Calculated properties

r²SCAN+U run on MoO2Te in P-1 (remark: metallic, and in good metals electrons carry most of the heat) finished: K/μ = 3.73, longitudinal wave speed c_L = 4.87 km s⁻¹, sound velocity v_T (shear mode) = 2.16 km s⁻¹, average elastic wave velocity v_m = 2.44 km s⁻¹, Debye temperature θ_D = 293 K, minimal lattice thermal conductivity (k_min) = 0.83 W/(m K)
r²SCAN+rVV10 run on Y8PtSb3Te4 in R-3m, #166 finished: volume per atom = 29.0 Å³ per atom
r2SCAN run on BaAu3Al2 in Cmcm, #63 finished: unscreened free-electron (Drude) plasma energy = 3.52 eV, lowest principal unscreened plasma frequency = 2.94 eV, Q_LSP (−ε′/ε″) at 633 nm = 0.14, total solar absorptance of an opaque surface = 41 %, fraction of daylight transmitted by a 10-nm-thick film = 30 %, width of the hyperbolic frequency range = 0.00 eV
r²SCAN+U+rVV10 run on PbMn3Br8 in R-3m, #166 finished: principal EFG component V_zz at the Pb site = 6.50 ×10²¹ V/m², EFG asymmetry (Pb) = 0.00, principal EFG component V_zz at the Mn site = -1.26 ×10²¹ V/m², EFG asymmetry (Mn) = 0.94, magnitude of C_Q(Mn) = 10.1 MHz, highest Mn NQR frequency = 2.69 MHz